Calculated properties

The reaction O-H* + HfI4 → O-HfI3* + HI on amorphous SiO2 with 4.1 OH/nm² (1.45 nm² periodic slab model) was studied in optB88-vdW//r2SCAN+rVV10 (remark: r2SCAN+rVV10 missed its lab check on barriers; one patch of a glass that a learned potential made; the slab has a lower form), where its transition-state energy (relative to the separated reactants) equals -0.86 eV.

Within r2SCAN+rVV10, the reaction Ru(chd)(CO)3 → RuC9H8O3(NH2)* (in which the surface's Si-N bond parts, with what it took from the surface in brackets; Ru(chd)(CO)3 = tricarbonyl(1,3-cyclohexadiene)ruthenium) at a full inhibitor layer of acetic acid (bound by AcOH + NH2* → C2H3O2* + NH3; 4.3 per nm²), less one molecule per cell, on amorphous Si3N4 with 4.3 NH2 and 4.3 NH per nm² (1.16 nm² cell) (remark: not checked against measurements; its edge-sharing tetrahedra may be unusually reactive; one patch of a glass that a learned potential made; the slab has a lower form) is found to have a transition-state energy (relative to the separated reactants) of 0.58 eV, an activation barrier (from the adsorbed state) of 1.38 eV, a shift of the transition-state energy by the inhibitor (inhibited less uninhibited surface, each at its best site) of -0.35 eV and a reaction energy (from the separated reactants to the adsorbed products) of -0.89 eV.